Computed values

At the optB88-vdW//r²SCAN+rVV10 level, the reaction O-H* + Ru(tmm)(CO)3 → O-Ru(CO)3(tmm·H)* (Ru(tmm)(CO)3 = tricarbonyl(trimethylenemethane)ruthenium) at a full inhibitor layer of acetylacetone (enol) (bound by Hacac + OH* → C5H7O2* + H2O; 3.1 per nm²) on amorphous Ta2O5 with 4.7 OH per nm² (1.27 nm² cell) (remark: not checked against measurements; one patch of a glass that a learned potential made; the slab has a lower form) shows an ETS relative to the separated reactants of 0.99 eV, an Ea from the adsorbed state of 1.88 eV, a ΔE‡ shift of the TS level by the inhibitor (inhibited − uninhibited, best site on each) of 0.92 eV and a reaction energy from the separated reactants to the adsorbed products of -0.15 eV. According to optB88-vdW//r²SCAN+rVV10, the reaction [CH3S]* + MoCl5 → Cl* + [CH3S]MoCl4 at a full inhibitor layer of methanethiol (bound by MeSH → CH3S* + ½ H2; 7.8 per nm²) on clean (110) facet of Mo (1.54 nm² cell) (remark: not checked against measurements; from a constrained structure, not a true saddle) has an ETS relative to the separated reactants of -0.20 eV. At the r²SCAN on r²SCAN+rVV10 geometries level, the reaction Si-N + H2O → Si-OH + H-N of one molecule with one Si-N bond in a-Si2N2O (at one 1.75 Å bond picked as typical, with the attacked Si bonded to 4 N, and the leaving N to 3 Si at angles of 90° and 151° to the bond) (remark: barely checked against measurements; a learned potential made the glass; probably about 0.2 eV too low, to judge by coupled cluster on molecules) shows a barrier height ΔE‡ relative to the infinitely separated molecule and glass of 2.61 eV. According to HSE06-D3(BJ)//r²SCAN+rVV10, the reaction [C4H12NSi]* + Mo(C6H6)2 → [C4H12NSi]Mo(C6H6)* + C6H6 at a full inhibitor layer of bis(dimethylamino)dimethylsilane (bound by SiMe2(NMe2)2 + H* → SiC4H12N* + C2H7N; 1.8 per nm²) on amorphous Al2O3 film surface with an areal OH density of 7.2/nm² (1.11 nm² cell) (remark: not checked against measurements; a structure isn't fully relaxed; from a constrained structure, not a true saddle; one patch of a glass that a learned potential made; the slab has a lower form; the true top may be higher) has an ETS relative to the separated reactants of 1.97 eV. According to r²SCAN+rVV10, the reaction Al-O + H2O → Al-OH + H-O of one molecule with one Al-O bond in amorphous Al3O3N (at one 1.85 Å bond picked for a low transition state, with the attacked Al bonded to 4 O and 1 N, and the leaving O to 3 Al at angles of 132° and 139° to the bond) (remark: barely checked against measurements; a learned potential made the glass; other bonds change too; probably about 0.2 eV too low, to judge by coupled cluster on molecules; the search is unsure in glasses with a metal; a higher saddle may lie on the way) has a barrier height ΔE‡ relative to the infinitely separated molecule and glass of 0.02 eV. According to rev-vdW-DF2//r²SCAN+rVV10, the reaction [C2H3O2]* + TiCl4 → Cl* + [C2H3O2]TiCl3 at a full inhibitor layer of acetic acid (bound by AcOH + OH* → C2H3O2* + H2O; 3.4 per nm²) on amorphous SiO2 film surface with an areal OH density of 4.1/nm² (1.45 nm² cell) (remark: not checked against measurements; an unconfirmed saddle; one patch of a glass that a learned potential made; the slab has a lower form) has an ETS relative to the separated reactants of 0.65 eV and an Ea from the adsorbed state of 1.31 eV. According to r²SCAN+rVV10, the reaction MoOCl4 → MoOCl3* + Cl* at a full inhibitor layer of bis(dimethylamino)dimethylsilane (bound by SiMe2(NMe2)2 → SiC4H12N* + C2H6N*; 1.1 per nm²) on pristine TiN(100) (1.78 nm² cell) (remark: not checked against measurements) has an ETS relative to the separated reactants of -4.87 eV, an Ea from the adsorbed state of 0.96 eV, a ΔE‡ shift of the TS level by the inhibitor (inhibited − uninhibited, best site on each) of 0.59 eV and a reaction energy from the separated reactants to the adsorbed products of -4.91 eV. According to r²SCAN+rVV10, the reaction HfCp2Cl2 → C10H9Cl2Hf* + H* (by C-H scission; HfCp2Cl2 = dichlorobis(cyclopentadienyl)hafnium) at a full inhibitor layer of butanethiol (bound by BuSH → C4H9S* + ½ H2; 5.7 per nm²) on bare Ru(0001) (1.57 nm² cell) (remark: not checked against measurements; a surface atom is drawn up, over an unknown barrier; from a constrained structure, not a true saddle; the inhibitors move aside, over an unknown barrier) has an ETS relative to the separated reactants of 6.39 eV, an Ea from the adsorbed state of 6.96 eV and a ΔE‡ shift of the TS level by the inhibitor (inhibited − uninhibited, best site on each) of 8.49 eV. At the optB88-vdW//r²SCAN+rVV10 level, the reaction Zr(NMe2)4 → C8H23N4Zr* + H* (by C-H scission; Zr(NMe2)4 = tetrakis(dimethylamido)zirconium) at a full inhibitor layer of bis(dimethylamino)dimethylsilane (bound by SiMe2(NMe2)2 → SiC4H12N* + C2H6N*; 1.3 per nm²), less one molecule per cell, on bare W(110) (1.48 nm² cell) (remark: not checked against measurements; its electronic state is in doubt) shows an ETS relative to the separated reactants of -1.80 eV, an Ea from the adsorbed state of 0.42 eV, a ΔE‡ shift of the TS level by the inhibitor (inhibited − uninhibited, best site on each) of 1.29 eV and a reaction energy from the separated reactants to the adsorbed products of -2.65 eV. According to r²SCAN on r²SCAN+rVV10 geometries, the reaction Zr-O + H2O → Zr-OH + H-O of one molecule with one Zr-O bond in a-ZrO2 (at one 2.02 Å bond picked as typical, with the attacked Zr bonded to 7 O, and the leaving O to 3 Zr at angles of 107° and 145° to the bond) (remark: barely checked against measurements; a learned potential made the glass; other bonds change too; probably about 0.2 eV too low, to judge by coupled cluster on molecules; the search is unsure in glasses with a metal; the attacked bond doesn't fully break) has a barrier height ΔE‡ relative to the infinitely separated molecule and glass of 1.59 eV. At the r²SCAN on r²SCAN+rVV10 geometries level, the reaction Si-CH3 + HCl → Si-Cl + CH4 of one molecule with one Si-CH3 bond in amorphous SiC:H dielectric whose H atomic fraction is 42% (represented by Si40C44H60) (at one 1.88 Å bond picked for a low transition state and as typical, with the attacked Si bonded to 4 C, and the leaving C to 3 H and 1 Si at angles of 106°, 108° and 120° to the bond) (remark: barely checked against measurements; the glass is a bond-switching model; probably about 0.2 eV too low, to judge by coupled cluster on molecules; a higher saddle may lie on the way) shows a barrier height ΔE‡ relative to the infinitely separated molecule and glass of 1.48 eV and a barrier height from the molecule's lowest-energy configuration adjacent to the bond of 0.90 eV. At the HSE06-D3(BJ)//r²SCAN+rVV10 level, the reaction O-H* + Hf(NMe2)4 → O-Hf(NMe2)3* + HNMe2 (Hf(NMe2)4 = tetrakis(dimethylamido)hafnium) on amorphous HfO2 with 6.7 OH per nm² (1.19 nm² cell) (remark: r2SCAN+rVV10 missed its lab check on barriers; a lower path may exist; one patch of a glass that a learned potential made) shows an ETS relative to the separated reactants of -2.05 eV. According to r²SCAN+rVV10, the reaction AsH3(g) → AsH2* + H* (dissociative adsorption; AsH2 goes to the Ge atom and H to the Si atom) at the two atoms of one dimer (bare Si and bare Ge) on clean Si0.5Ge0.5(001)-(2×1) with ain-plane = a_Si (ε = −2.0%) (2.36 nm² cell) (remark: this method missed its lab check on barriers; a higher saddle may lie on the way; one random arrangement of the alloy) has an ETS relative to separated reactants of 0.12 eV and a reverse barrier of 2.33 eV. According to r²SCAN on r²SCAN+rVV10 geometries, the reaction Si-O + HF → Si-F + H-O of one molecule with one Si-O bond in H-containing amorphous SiOCN (11 at.% H, simulated as Si40O40N18C10H14) (at one 1.63 Å bond picked as typical, with the attacked Si bonded to 2 O, 1 N and 1 C, and the leaving O to 2 Si at an angle of 126° to the bond) (remark: barely checked against measurements; the glass is a bond-switching model; probably about 0.2 eV too low, to judge by coupled cluster on molecules; the attacked bond doesn't fully break) has a barrier height ΔE‡ relative to the infinitely separated molecule and glass of 1.29 eV and a barrier height from the molecule's lowest-energy configuration adjacent to the bond of 1.92 eV. According to rev-vdW-DF2//r²SCAN+rVV10, the reaction HfCl4 → HfCl3* + Cl* at a full inhibitor layer of aniline (bound by aniline → C6H6N* + ½ H2; 2.0 per nm²), less one molecule per cell, on clean (0001) facet of Co (1.47 nm² cell) (remark: not checked against measurements; an unconfirmed saddle) has an ETS relative to the separated reactants of -2.15 eV, an Ea from the adsorbed state of 0.09 eV and a ΔE‡ shift of the TS level by the inhibitor (inhibited − uninhibited, best site on each) of -0.41 eV. At the HSE06-D3(BJ)//r²SCAN+rVV10 level, the reaction NH2* + aniline → NHPh* + NH3 on amorphous Si3N4 surface with 4.3 NH2 nm⁻² and 4.3 NH nm⁻² (1.16 nm² cell) (remark: r2SCAN+rVV10 missed its lab check on barriers; its edge-sharing tetrahedra may be unusually reactive; one patch of a glass that a learned potential made; the slab has a lower form) shows an ETS relative to the separated reactants of 0.85 eV.